Within harmonic transition-state theory on RPBE//rev-vdW-DF2, the reaction C2H2* + O* → CHC* + OH* on Ru(0001) is found to have a log10 of the forward rate constant in site⁻¹ s⁻¹ at 200 °C and unit coverages of -4.8, a log10 of the forward rate constant in site⁻¹ s⁻¹ at 300 °C and unit coverages of -1.6, a log10 of the forward rate constant in site⁻¹ s⁻¹ at 400 °C and unit coverages of 0.6 and a log10 of the reverse rate coefficient in s⁻¹ per surface site at 300 °C, for unit coverages of the reacting species of 3.6.
Within harmonic transition-state theory on r²SCAN+rVV10//rev-vdW-DF2, the dissociation step *MoO2(CH3)I → *MoO2I + *CH3 on the (110) facet of Mo (remark: the same calculation in rev-vdW-DF2 missed its lab check on barriers; the barrier may be too low, as DFT didn't follow the whole path) is found to have a log10 of the rate constant of the forward reaction in s⁻¹ at 200 °C of 10.0, a log10 of the rate constant of the forward reaction in s⁻¹ at 300 °C of 10.5 and a log10 of the rate constant of the forward reaction in s⁻¹ at 400 °C of 10.9.